Within HSE06 on r2SCAN geometries, an In atom (bonded to 6 O; to 5 O without the defect; 2.60 Å from the defect) at interstitial H (charge -1; as a hydroxyl; nearest metals In at 2.5 Å, In at 2.6 Å, In at 2.8 Å, In at 2.8 Å and Zn at 3.4 Å) in amorphous 10:1:1 indium-gallium-zinc oxide (remark: such values missed their lab check, which had only other elements; a learned potential made the glass; it may ionize in a larger cell; metals trap two of the electrons, and in HSE06 such forms are almost never as stable as charge +1) is found to have a ¹¹⁵In nuclear quadrupole coupling constant (C_Q) of -357 MHz.

The reaction C2H5S* → C2H5* + S* at a full inhibitor layer of ethanethiol (bound by EtSH → C2H5S* + ½ H2; 5.9 per nm²) on clean Mo(110) (1.54 nm² cell) was studied in transition-state theory on optB88-vdW//r2SCAN+rVV10 (remark: r2SCAN+rVV10 missed its lab check on layers' densities and losses; the products may lie far above their lowest places), where its log10 of the reverse rate constant in s⁻¹ at 250 °C equals 9.2.

gaseous Ru(SiH2Cl)(C2H5)CpCl(CO) was studied in ωB97X-D3(BJ), where its permanent electric dipole moment (μ) equals 5.40 D.

Mo_{C} in 3C-carborundum was studied in DD-RSH-CAM, where its emission FWHM at room temperature for hole capture in charge state +1 equals 0.40 eV.

The reaction Ru(EtCp)2 → C14H17Ru* + H* (by C-H scission; Ru(EtCp)2 = bis(ethylcyclopentadienyl)ruthenium) at a full inhibitor layer of 1,2-ethanedithiol (bound by ethanedithiol → C2H5S2* + ½ H2; 3.2 per nm²) on clean Ru(0001) (1.57 nm² cell, gas at 10 Pa) was studied in transition-state theory on r2SCAN+rVV10 (remark: not checked against measurements; other bonds change too; the inhibitors move aside, over an unknown barrier; with estimated vibrations), where its log10 of the reverse rate constant in s⁻¹ at 250 °C equals 10.5.

the gas-phase reaction Ti(OiPr)4 + SiH4 → TiH(OiPr)3 + SiH3(OiPr) was studied in PBE0-D3(BJ) (remark: not checked against measurements; the saddle lies below the separated products; a lower saddle may have been missed), where its single-step enthalpy barrier at 298 K from separated reactants equals 49.7 kJ/mol and its entropy of activation at 298 K and 1 bar (elementary step, from separated reactants) equals -162 J/(mol K).

Within r2SCAN on r2SCAN+rVV10 geometries, a B atom (bonded to 3 F, and to O of the surface) of intact adsorbed BF3 on InGaZnO₄ (amorphous, 6.9 surface OH per nm²) (coverage 0.86 per nm²) (remark: one small patch, and a learned potential made the glass; the surface is metastable, as it has a lower form; partly dissociated, with a bond stretched by over 18%; a bond of the surface opens) is found to have a ground-state partial charge on B from Bader analysis of 2.44 e, a net Bader charge of the core-ionized boron atom, core-hole charge included of 2.27 e and a core-hole-induced increase in the adsorbate's Bader electron count (overestimates CT) of 0.50.

Within PBEsol + Landauer transport, the hcp Ru(0001) / 11 atomic planes of N-terminated rock-salt TiN(111) / hcp Ru(0001) junction (listed from the bottom up, matched at 9:7:9 surface cells, strained by up to 1.6%, each crystal's close-packed rows turned from the last one's by 19° then 19°) (remark: the same calculation in r2SCAN missed its lab check on sharp joins of pure metals; an idealized interface) is found to have a resistance-area product of 2.03 fΩ m², an electron reflection coefficient R (mean) of 77.5 % and a Landauer conductance per unit area of 0.3824 ×10¹⁵ S/m².